Calculations on perovskite BaZrO₃ with 2 Y substituting for Ba and 1 Ba vacancy per 8 formula units (lowest arrangement found, stress-free, space group Pmm2, pseudocubic axes a ≤ b ≤ c) with LDA (remark: not checked against measurements; includes local shifts around the defects) yield a mean polar off-centring of zirconium along the a axis of 0.088 angstrom, an average Zr polar off-centering along b of 0.000 angstrom, an average c-axis polar displacement of zirconium atoms of 0.000 angstrom and a formal-charge ionic polarization of 20.3 μC cm⁻².